{"formula": "cubic Zn₃MgSe₄", "sg": "P4̄3m", "xc": "PET-MAD-S 1.6+D3(BJ) (machine-learned potential)", "Voigt–Reuss–Hill shear modulus [GPa]": 26.22, "VRH Young's modulus [GPa]": 68.59, "single-crystal elastic constant C11 [GPa]": 81.30, "single-crystal elastic constant C12 [GPa]": 48.52, "single-crystal elastic constant C44 [GPa]": 35.94, "VRH Poisson's ratio": 0.308}